The recoil ejection of F from the surface of Si0.5Ge0.5(100)-(2×1), with one H on each dimer atom, then modified (H replaced by F: 3.3 per nm²) (kick along the outward normal to the F atom, which has 1 F-Si bond to the surface and is outermost, 1.22 nm² cell at 0 K, one trajectory after a recoil of 6.813 eV) was studied in r2SCAN molecular dynamics, where its normal translational energy E_n of F at time 6.77 fs equals 5.20 eV, its normal translational energy E_n of F at time 14.89 fs equals 3.35 eV, its normal translational energy E_n of F at time 23.89 fs equals 2.14 eV, its normal translational energy E_n of F at time 35.89 fs equals 1.37 eV, its normal translational energy E_n of F at time 50.89 fs equals 0.98 eV and its normal translational energy E_n of F at time 67.39 fs equals 0.79 eV.
Within r2SCAN molecular dynamics, the recoil ejection of F from the surface of Si(100)-(2×1) surface with all dimers doubly occupied by F (one per dimer atom) (kick 50° from the outward normal at a random open azimuth to the F atom, which has 1 F-Si bond to the surface and is outermost, 1.18 nm² cell at 0 K, one trajectory after a recoil of 9.212 eV) is found to have a normal translational energy E_n of F at time 9.76 fs of 2.13 eV, a normal translational energy E_n of F at time 22.88 fs of 0.78 eV, a normal translational energy E_n of F at time 44.21 fs of 0.55 eV, a normal translational energy E_n of F at time 64.37 fs of 0.65 eV and a normal translational energy E_n of F at time 83.08 fs of 0.62 eV.
The recoil ejection of F from the surface of fluorinated monoclinic ZrO2(001), with 7.5 bridging F per nm² (kick along the outward normal to the F atom, which has 2 F-Zr bonds to the surface and is outermost, 1.07 nm² cell at 0 K, one trajectory after a recoil of 8.43 eV) was studied in r2SCAN molecular dynamics (remark: the fragment may still share charge with the slab where its flight was stopped), where its normal translational energy E_n of F at time 5.94 fs equals 7.46 eV, its normal translational energy E_n of F at time 12.47 fs equals 5.78 eV, its normal translational energy E_n of F at time 18.62 fs equals 4.56 eV, its normal translational energy E_n of F at time 27.01 fs equals 3.47 eV, its normal translational energy E_n of F at time 36.57 fs equals 2.72 eV and its normal translational energy E_n of F at time 45.35 fs equals 2.35 eV.